DFT results

We ran DFT (r2SCAN) on defect complex of an oxygen vacancy and an added selenium atom near the a-SiO₂/a-InGaZnO₄ heterointerface (model 2) (0.5 Å into the amorphous InGaZnO4 from interface 1) (remark: one site in one model; a metastable level in HSE06; the glass itself may hold the carrier; includes a wider rearrangement of the stack; the same calculation in HSE06 missed its lab check) and found that its +2/+1 trap level above the valence band edge of amorphous InGaZnO₄ is 1.10 eV and its +1/0 trap level above the valence band edge of amorphous InGaZnO₄ is 0.42 eV. We ran HISS on oxygen vacancy near the a-Al₂O₃/a-InGaZnO₄ interface (2.4 Å into the amorphous InGaZnO4 from interface 1) (remark: one site in one model; a metastable level in HSE06; the glass itself may hold the carrier; the same calculation in HSE06 missed its lab check) and found that its +1/0 trap level above the valence band edge of amorphous InGaZnO₄ is 2.93 eV.